Calculated properties

[r2SCAN+rVV10 with spin–orbit coupling] interstitial vanadium inside the layer in free-standing monolayer 2H-MoSe2 (remark: such values missed their lab check): ε(+/0) − Ev = 0.76 eV, Ec − ε(+/0) = 0.70 eV, charge-state transition energy E(+1/0) on the absolute vacuum scale = -4.72 eV, ε(0/-) − Ev = 1.58 eV, Ec − ε(0/-) = -0.11 eV, charge-state transition energy E(0/-1) on the absolute vacuum scale = -3.90 eV